Computed values

the reaction MoO2(NH3)Cl2* → MoO2(NH3)Cl* + Cl* on Mo/N-terminated β-Mo2N(001) was studied in rev-vdW-DF2, where its length of the breaking Mo-Cl bond in the transition state equals 3.30 Å, its magnitude of the imaginary frequency at the transition state in the rigid-slab approximation equals 75 cm-1, its total net Bader charge of the adsorbed species in the TS geometry equals -1.50 e and its ZPE correction to Ea,fwd equals -0.02 eV. the elementary step MoCl4* + * → MoCl3* + Cl* on Mo(321) was studied in rev-vdW-DF2 (remark: it probably has a faster way to split; a reactant or product has no intact minimum; further bonds break past the saddle), where its length of the breaking Mo-Cl bond in the transition state equals 2.65 Å, its magnitude of the imaginary frequency at the transition state in the rigid-slab approximation equals 36 cm-1, its total net Bader charge of the adsorbed species in the TS geometry equals -1.73 e and its ZPE correction to Ea,fwd equals -0.01 eV.